Simulation summary

Zn₂SnK₂Te₄ (C2/m) by r2SCAN+SOC (remark: doubtful) => average electron effective mass 0.39 mₑ
tetragonal BaO₂ by r2SCAN+D3(BJ) => average electron effective mass 0.54 mₑ